With Ziman's formula (on r2SCAN's electron-phonon coupling, with PBEsol's spin-orbit correction), we obtain for Y$_{3}$SnN$_{2}$ in P6$_{3}$/mmc a phonon-limited (1/ρ)(dρ/dT) at room temperature of 0.368 % per K.
With Ziman's formula (on r2SCAN's electron-phonon coupling, with PBEsol's spin-orbit correction), we obtain for Hf$_{2}$Ti$_{2}$N$_{3}$ in C2/m a phonon-limited (1/ρ)(dρ/dT) at room temperature of 0.446 % per K.
Calculations on Th2Ga4Al3 in Cmce with Ziman's formula (on r2SCAN's electron-phonon coupling, with PBEsol's spin-orbit correction) yield a phonon-limited (1/ρ)(dρ/dT) at room temperature of 0.358 % per K.
With Ziman's formula (on r2SCAN's electron-phonon coupling, with PBEsol's spin-orbit correction), we obtain for YPt$_{2}$B$_{2}$C in I4/mmm a phonon-limited (1/ρ)(dρ/dT) at room temperature of 0.398 % per K.